1. rhombohedral Bi, (11$\bar{2}$0)-oriented surface, 9.2 Å thick: PBE (remark: doubtful) D(E) averaged from about 0.2 eV below to about 0.2 eV above E$_F$ 0.236 states/eV per atom
2. Y3Au2 (space group P4/mbm), (100) surface, 12.1 Å film: PBEsol D(E) averaged from about 0.2 eV below to about 0.2 eV above E$_F$ 1.145 states/eV per atom
3. Ti$_3$CN$_2$ (space group Immm, no. 71): optB88-vdW D(E) averaged from about 0.2 eV below to about 0.2 eV above E$_F$ 0.363 states/eV per atom
4. Cu$_2$GeSe$_4$ (space group I$\bar{4}$2m, no. 121), (101)-oriented surface, 9.5 Å thick: PBEsol D(E) averaged from about 0.2 eV below to about 0.2 eV above E$_F$ 0.634 states/eV per atom
5. GaSnTe$_2$ (space group P4/mmm, no. 123), (110)-oriented surface, 9.1 Å thick: PBEsol D(E) averaged from about 0.2 eV below to about 0.2 eV above E$_F$ 0.379 states/eV per atom
6. CoPd (space group P$\bar{3}$m1, no. 164), (10$\bar{1}$0)-oriented surface, 4.5 Å thick: vdW-DF2 D(E) averaged from about 0.2 eV below to about 0.2 eV above E$_F$ 1.136 states/eV per atom, spin polarisation near the Fermi level -71.08 %, highest spin magnetic moment among all atomic sites 1.907 Bohr magnetons
7. HfNbCN (space group R3m, no. 160): r2SCAN+rVV10 D(E) averaged from about 0.2 eV below to about 0.2 eV above E$_F$ 0.310 states/eV per atom, mean Fermi velocity ⟨v$_F$⟩ 7.151 10⁵ m/s
8. TiVO$_4$ (space group Cmmm, no. 65), (010)-oriented surface, 6.4 Å thick: LDA D(E) averaged from about 0.2 eV below to about 0.2 eV above E$_F$ 0.338 states/eV per atom, spin polarisation near the Fermi level 87.71 %, highest spin magnetic moment among all atomic sites 0.677 Bohr magnetons
9. VSn$_2$S$_3$Se$_3$ (space group Cm, no. 8): LDA D(E) averaged from about 0.2 eV below to about 0.2 eV above E$_F$ 0.396 states/eV per atom, spin polarisation near the Fermi level 19.96 %, highest spin magnetic moment among all atomic sites 0.393 Bohr magnetons
10. rock-salt HfN (space group Fm-3m), (110) surface, 9.6 Å film: LDA (VWN) D(E) averaged from about 0.2 eV below to about 0.2 eV above E$_F$ 0.429 states/eV per atom
11. PtNiSi$_2$ (space group P4mm, no. 99), (110)-oriented surface, 9.2 Å thick: r2SCAN+rVV10 (remark: doubtful: the cells may differ in a second way, such as a distortion that only some of them made, so their differences needn't come from the stated change) D(E) averaged from about 0.2 eV below to about 0.2 eV above E$_F$ 0.191 states/eV per atom
12. WRuO$_4$ (space group Cmmm, no. 65): PBE D(E) averaged from about 0.2 eV below to about 0.2 eV above E$_F$ 0.477 states/eV per atom, G$_H$ 107.9 GPa, E$_{Hill}$ 282.9 GPa